1. rhombohedral Ba2GaIr (R3m): r2SCAN, from the optical spectrum plasma frequency ω_p of the free electrons 2.14 eV
2. Y3TeSe3 (I4132): r2SCAN, from the optical spectrum plasma frequency ω_p of the free electrons 2.43 eV
3. rock-salt ScAs (Fm-3m): r2SCAN, from the optical spectrum plasma frequency ω_p of the free electrons 2.60 eV
4. Sr3Pt2Sn2 (Pbcm): r2SCAN, from the optical spectrum plasma frequency ω_p of the free electrons 1.92 eV
5. tetragonal Ba8Nb19O36Zr (P4/mmm): r2SCAN, from the optical spectrum plasma frequency ω_p of the free electrons 2.81 eV
6. orthorhombic Ge3Y (Cmcm): r2SCAN+rVV10, from the optical spectrum plasma frequency ω_p of the free electrons 5.29 eV
7. tetragonal SbSe3Y4 (I4/mmm): r2SCAN, from the optical spectrum plasma frequency ω_p of the free electrons 5.25 eV
8. cubic CaCu3Mn2O12Ru2 (Pn-3), wavelength: 633, thickness: 10: r2SCAN, from the optical spectrum plasma frequency ω_p of the free electrons 1.68 eV
9. trigonal Bi4InSe7 (P-3m1): r2SCAN+rVV10, from the optical spectrum plasma frequency ω_p of the free electrons 1.57 eV
10. orthorhombic BrHfS (Pmmn): r2SCAN+rVV10, from the optical spectrum plasma frequency ω_p of the free electrons 4.20 eV
11. cubic CdOZr3 (Pm-3m): r2SCAN, from the optical spectrum plasma frequency ω_p of the free electrons 3.26 eV
12. tetragonal Pd3Zn5 (P4/mmm): r2SCAN, from the optical spectrum plasma frequency ω_p of the free electrons 6.57 eV
13. antiperovskite NNd3Pb (Pm-3m): r2SCAN, from the optical spectrum plasma frequency ω_p of the free electrons 4.10 eV
14. orthorhombic AsS2Sc4 (Cmcm): r2SCAN, from the optical spectrum plasma frequency ω_p of the free electrons 2.25 eV
15. Hf6PtAl2 (P-62m): r2SCAN, from the optical spectrum plasma frequency ω_p of the free electrons 3.85 eV
16. tetragonal SnTa2 (I4/mmm): r2SCAN, from the optical spectrum plasma frequency ω_p of the free electrons 4.41 eV
17. rhombohedral Cu8In3Zr (R3m): r2SCAN+rVV10, from the optical spectrum plasma frequency ω_p of the free electrons 3.42 eV
18. CSnTi2 MAX phase (P6_3/mmc): r2SCAN, from the optical spectrum plasma frequency ω_p of the free electrons 4.63 eV
19. orthorhombic Cu4Lu3Si4 (Immm): r2SCAN, from the optical spectrum plasma frequency ω_p of the free electrons 3.31 eV
20. tetragonal In11Se16 (P-4m2): r2SCAN, from the optical spectrum plasma frequency ω_p of the free electrons 1.88 eV
21. orthorhombic Ta5V (Cmmm): r2SCAN, from the optical spectrum plasma frequency ω_p of the free electrons 5.60 eV
22. Bi5S7 (C2/m): r2SCAN, from the optical spectrum plasma frequency ω_p of the free electrons 2.60 eV
23. rhombohedral La6PdRh3 (R3), wavelength: 633, thickness: 10: r2SCAN, from the optical spectrum plasma frequency ω_p of the free electrons 1.59 eV
24. Sm2RhCu (P21/m): r2SCAN, from the optical spectrum plasma frequency ω_p of the free electrons 4.05 eV
25. NbFeGe (P-62m): r2SCAN+rVV10, from the optical spectrum plasma frequency ω_p of the free electrons 1.81 eV
26. orthorhombic Al4Ba3Zn (Pmmn): r2SCAN, from the optical spectrum plasma frequency ω_p of the free electrons 2.04 eV
27. rhombohedral CuIn12Li6 (R-3): r2SCAN+rVV10, from the optical spectrum plasma frequency ω_p of the free electrons 4.93 eV
28. trigonal Al4Fe3Mn2 (P-3m1): r2SCAN, from the optical spectrum plasma frequency ω_p of the free electrons 5.31 eV
29. orthorhombic Sc2Si (Pnma): r2SCAN+rVV10, from the optical spectrum plasma frequency ω_p of the free electrons 1.79 eV
30. A15 CoV3: r2SCAN, from the optical spectrum plasma frequency ω_p of the free electrons 3.51 eV
31. tetragonal MgPd5Te (P4/mmm): r2SCAN, from the optical spectrum plasma frequency ω_p of the free electrons 3.38 eV
32. MnCoGa (I4mm): r2SCAN, from the optical spectrum plasma frequency ω_p of the free electrons 5.80 eV